When PbSe2 [P-3m1] is calculated with r²SCAN+rVV10, the density ρ is 7.77 g/cm³, the E_hull (compound itself excluded from the hull) is 286 meV atom⁻¹, the cohesion energy is 2.98 eV per atom and the total density of states (TDOS) at EF is 0.61 per eV per atom.